Computed values

CHCCHCHC adsorbed on Ir(100) by RPBE//rev-vdW-DF2 (remark: the same calculation in rev-vdW-DF2 missed its lab check) => formation energy referenced to gas-phase CH4 and H2 5.70 eV